{"formula": "4H-SiC", "sg": "#186", "case": "arsenic–boron complex (As(Si)–B(C)), 4H polytype, charge +1, spin 1/2, on the quasi-cubic site of C and the quasi-cubic site of Si, about C1 symmetry, nucleus: Si with 4 C at 1.88 to 1.90 Å, 4.75 Å from the atom with the most spin", "xc": "PBEsol on HSE06 geometries", "remark": "probably depends on the cell's size; rough, as it's sensitive to the k-mesh; the isotropic part lacks core polarization", "²⁹Si a_iso [MHz]": 4.76, "anisotropic ²⁹Si hyperfine constant b (A∥ = a + 2b) [MHz]": -2.42}
{"formula": "diamond cubic Si", "case": "chlorine in an interstitial position, charge 0, spin 1/2, about C2 symmetry, nucleus: Si with 4 Si at 2.30 to 2.38 Å, 2.37 Å from the atom with the most spin, mean of 2 alike", "xc": "PBEsol on HSE06 geometries", "remark": "the cell is far too small for this state; sensitive to the k-mesh; the isotropic part lacks core polarization", "²⁹Si a_iso [MHz]": -14.7, "anisotropic ²⁹Si hyperfine constant b (A∥ = a + 2b) [MHz]": -1.06}
{"formula": "β-Si₃N₄", "case": "vanadium dopant on a silicon site, charge -2, spin 3/2, about Cs symmetry, nucleus: Si with 4 N at 1.64 to 1.75 Å, 3.14 Å from the atom with the most spin", "xc": "PBEsol on HSE06 geometries", "remark": "the isotropic part lacks core polarization", "²⁹Si a_iso [MHz]": -6.62, "anisotropic ²⁹Si hyperfine constant b (A∥ = a + 2b) [MHz]": 0.58}